First-principles data

Crystal; System; Functional; Remark; Mean energy of reaction for building up this coverage from zero [eV]; ΔE_r averaged over the coverage interval starting at 1.2 nm⁻² and ending at this coverage [eV]
α-cristobalite SiO2(101) with 4.9 F per nm², after replacing 1.8 O per nm² by 2 F each; reaction O(surface) + 2 HF(g) → 2 F(surface) + H2O(g), 1.63 nm² cell; RPBE//r2SCAN+rVV10; not checked against measurements; -0.50; -0.17